Calculated properties

When TiSiC2 (P63mc) (50% unlike-species pairs, P3m1 ordering) is calculated with DFT-PBEsol (remark: doubtful: it includes the strain energy of another functional's geometry), the energy relative to the P3m1 order with 25% unlike pairs is 43.77 meV/atom. We ran MACE-MPA-0 (machine-learned potential) on Sr2AlTaS6 (C2/m) (remark: without LO-TO splitting) and found that its top optical phonon is 399 cm-1. When Sn5C7Si4 (P3m1) is calculated with DFT (LDA), the density of states within about 0.4 eV of the Fermi level is 0.265 states/eV per atom. When TiReS4 (P-6m2) is calculated with rev-vdW-DF2, the energy of formation is -0.9 eV/atom. We ran DFT (LDA) on Ga7N6As (R3m) and found that its volume is 12 Å³/atom. When LaAu (Cmcm) (at a pressure of 0.5 GPa) is calculated with DFT-PBEsol, the volume is 26 Å³/atom. We ran AM05 on ordered Sn0.2Ge0.8Te (Cm) (remark: doubtful: it includes the strain energy of another functional's geometry) and found that its energy of formation is -0.1 eV/atom. When ordered Sn0.25Si0.75C (Amm2) (+1.6% [100] uniaxial strain, lateral dimensions fixed) is calculated with GFN1-xTB (tight binding), the hole mass (harmonic mean over directions) is 0.826 m_e, the energy relative to the unstrained cell is 3.695 meV/atom and the uniaxial stress, positive in tension is 6.279 GPa.